GaNa2F5 (Cmcm, No. 63)
functional: r2SCAN
shortest Ga–F bond length: 1.84 Å
shortest Na–F bond length: 2.20 Å

InCo2Y2 (Immm, No. 71)
functional: r2SCAN
smallest cobalt–cobalt separation d_min: 2.20 Å
shortest Co–In bond length: 2.77 Å
shortest Y–Co bond length: 2.96 Å

Ni3Fe (Pmmm, No. 47)
functional: r2SCAN
smallest nickel–nickel separation d_min: 2.43 Å
smallest iron–iron separation d_min: 2.48 Å

Sn4CuNi15 (P4/mmm, No. 123)
functional: r2SCAN
shortest Ni–Cu bond length: 2.45 Å
smallest nickel–nickel separation d_min: 2.45 Å
shortest Ni–Sn bond length: 2.60 Å

MnBiTlCl6 (P-31c, No. 163)
functional: r²SCAN+U+rVV10
shortest Mn–Cl bond length: 2.55 Å
shortest Bi–Cl bond length: 2.72 Å
shortest Tl–Cl bond length: 3.15 Å

Ni2CoHf (P4/mmm, No. 123)
functional: r2SCAN
shortest Hf–Co bond length: 2.58 Å
smallest nickel–nickel separation d_min: 2.58 Å

AlCoRh2 (P4/mmm, No. 123)
functional: r2SCAN
shortest Rh–Al bond length: 2.55 Å
shortest Rh–Co bond length: 2.59 Å

Ca2InBiSb (P21/m)
functional: r²SCAN+rVV10
shortest In–Sb bond length: 2.83 Å
shortest Ca–In bond length: 3.13 Å
shortest Ca–Sb bond length: 3.14 Å
shortest In–Bi bond length: 3.31 Å

CuPd8Si2 (C2/m, No. 12)
functional: r2SCAN
shortest Pd–Si bond length: 2.35 Å
shortest Pd–Cu bond length: 2.55 Å

ZrMg3 (Pm-3m, No. 221)
functional: r2SCAN
smallest magnesium–magnesium separation d_min: 3.15 Å
shortest Mg–Zr bond length: 3.15 Å

ReK2F6 (P-3m1, No. 164)
functional: r2SCAN
shortest Re–F bond length: 1.96 Å
shortest K–F bond length: 2.76 Å

Sr3SiH2 (Cmcm, No. 63)
functional: r²SCAN+rVV10
shortest Sr–H bond length: 2.39 Å
shortest Sr–Si bond length: 3.37 Å

Nb10Ba9O30 (P-1, No. 2)
functional: r2SCAN
shortest Nb–O bond length: 2.01 Å
shortest Ba–O bond length: 2.84 Å

CrBi3O7 (C2221, No. 20)
functional: r²SCAN+U
shortest Cr–O bond length: 1.94 Å
shortest Bi–O bond length: 2.21 Å

Rb2ZnSe2O6 (R-3m, No. 166)
functional: r2SCAN
shortest Se–O bond length: 1.70 Å
shortest Zn–O bond length: 2.16 Å
shortest Rb–O bond length: 2.96 Å

CuAu2Ge (P4/mmm, No. 123)
functional: r2SCAN
smallest gold–gold separation d_min: 2.72 Å
shortest Au–Cu bond length: 2.76 Å
shortest Au–Ge bond length: 2.81 Å

Ca3C3I2 (Cmcm)
functional: r2SCAN
smallest carbon–carbon separation d_min: 1.34 Å
shortest Ca–C bond length: 2.56 Å
shortest Ca–I bond length: 3.06 Å

Sr2Pd6InGe (C2/m)
functional: r2SCAN
shortest Pd–Ge bond length: 2.45 Å
shortest Pd–In bond length: 2.67 Å
shortest Sr–Pd bond length: 3.18 Å

Tl2UF7 (C2/c)
functional: r²SCAN+U
shortest U–F bond length: 2.11 Å
shortest Tl–F bond length: 2.69 Å

Al2AgOCl5 (Pbca, No. 61)
functional: r2SCAN
shortest Al–O bond length: 1.77 Å
shortest Al–Cl bond length: 2.12 Å
shortest Ag–Cl bond length: 2.63 Å

Zn9CuNi2 (P-1, No. 2)
functional: r2SCAN
shortest Ni–Zn bond length: 2.45 Å
shortest Cu–Zn bond length: 2.51 Å

Al4RhNiCo2 (R-3m, No. 166)
functional: r2SCAN
shortest Co–Al bond length: 2.46 Å
shortest Ni–Al bond length: 2.48 Å
shortest Rh–Al bond length: 2.52 Å

Y3ScAl8 (R3m)
functional: r2SCAN
smallest aluminum–aluminum separation d_min: 2.73 Å
shortest Y–Al bond length: 3.19 Å
shortest Sc–Al bond length: 3.21 Å

NOCl (P21/c, No. 14)
functional: r²SCAN+rVV10
shortest N–O bond length: 1.11 Å
shortest N–Cl bond length: 2.35 Å